First-principles data

V_O + 2H defect close to the β-Ga$_2$O$_3$($\bar{2}$01)/amorphous SiO$_2$ interface, site 1.0 Å deep in the β-Ga$_2$O$_3$ layer from interface 1; DFT-r2SCAN (remark: one site in one model; the passivant doesn't stay bonded at the defect; includes a wider rearrangement of the stack; its depth differs with its charge; the same calculation in HSE06 missed its lab check); ε(+4/+2) − E$_{VBM}$(β-Ga$_2$O$_3$) 1.35 eV
H interstitial near the a-Al$_2$O$_3$/β-Ga$_2$O$_3$($\bar{2}$01) interface, 0.2 Å into the β-Ga2O3 from interface 1, bonded to 1 O at charge +1, bonded to 3 Al at charge -1; HISS (remark: one site in one model; the same calculation in HSE06 missed its lab check); ε(+1/-1) − E$_{VBM}$(β-Ga$_2$O$_3$) 5.08 eV